Calculated properties

## CuInSTe (space group I2_12_12_1)
the study of doping limits (r2SCAN+rVV10, against HSE06's band edges) results
n-type dopability limit below the conduction-band minimum (CBM): 0.02 eV
p-type dopability limit above the valence band edge: -0.29 eV

## OsSTe (space group P2_13)
the study of doping limits (r2SCAN+rVV10, against HSE06's band edges) results
n-type dopability limit below the conduction-band minimum (CBM): -1.16 eV

## Zn2InAl3Se8 (space group P-4)
the study of doping limits (r2SCAN+rVV10, against HSE06's band edges) results
n-type dopability limit below the conduction-band minimum (CBM): 0.70 eV
p-type dopability limit above the valence band edge: 0.86 eV
min(n-type doping limit below CBM, p-type doping limit above VBM): 0.70 eV

## ZrSn2Se4 (space group Pbam)
the study of doping limits (r2SCAN+rVV10, against HSE06's band edges) results
n-type dopability limit below the conduction-band minimum (CBM): 0.18 eV
p-type dopability limit above the valence band edge: -0.41 eV